Calculated properties

Crystal; Space group; Theory; Remark; Result
C17H14N2O; P-1; r2SCAN+rVV10; -; "electron mass (at 3° from [111]) 2.9 m_e; electron mass (at 7° from [11−1]) 4.5 m_e; electron mass (at 16° from [1−10]) 36 m_e"
CaYIrGa; Amm2; r2SCAN; -; "width of hyperbolic range 0.00 eV; mean interband ε2 from 800 to 2500 nm 38"
Ca2SnSe4; Pnma; r2SCAN+rVV10; -; volume 30.0 Å³/atom
TiO(IO3)2; #36; r2SCAN+rVV10; -; "nearest neighbours (Ti–O) 1.77 Å; nearest neighbours (I–O) 1.79 Å"
YNi3ZnB (yttrium nickel zinc boride); #191; r2SCAN; -; "unscreened plasma energy of free electrons 3.78 eV; least unscreened plasma energy over polarisations 3.18 eV; lowest plasmon 13.89 eV; plasmonic quality −ε1/ε2 at 633 nm 0.52; sunlight absorbed by an opaque piece 41 %; daylight through a 10 nm film 37 %"
Sm2SiO4Se; Pbcm; r2SCAN; -; "field gradient Vzz (Si) 2.23 ×10²¹ V/m²; field gradient's asymmetry (Si) 0.13; field gradient Vzz (Se) 3.67 ×10²¹ V/m²; field gradient's asymmetry (Se) 0.59"
Na2La(CO3)(PO4); P21/m; r2SCAN; -; "energy above hull 57 meV/atom; cohesive energy 5.61 eV/atom; density 3.25 g/cm³"
K2LaPmTe4 (potassium lanthanum promethium telluride); #10; r2SCAN+rVV10 shifted to the HSE06 gap; 4f levels left out; "theoretical onset above band gap 0.62 eV; onset of direct absorption at 10 per μm 2.79 eV; direct absorption at 589 nm 0.025 per μm; efficiency of an ideal solar cell 0.5 μm thick by direct absorption 8.4 %"